Simulation summary

antipolar orthorhombic (Pbca) HfO₂ doped with 6.25 cat.% Ce, -1% biaxial strain relative to the polar phase's (111) plane, lowest-energy orientation for this phase, one Hf₃₀Ce₂O₆₄ SQS cell
functional: r²SCAN
remark: not checked against measurements
energy difference from the polar Pca2_1 film, E − E_film(Pca2_1): -12.1 meV per formula unit